{"formula": "Eu2BiInO7", "sg": "Imma", "xc": "r2SCAN", "net spin moment [μ_B/atom]": 1.09}